Simulation summary

α-AlF3(01-12), six-coordinated site, ligand transfer F* + AlCl(CH3)2 → CH3* + AlFCl(CH3), which hands CH3 to a top Al atom (originally bonded to 6 F; already with 1 CH3 in place of as many F), cell area 1.92 nm²
functional: r2SCAN+rVV10
remark: the product has a lower form
product-state length of the new C-Al bond: 1.95 angstrom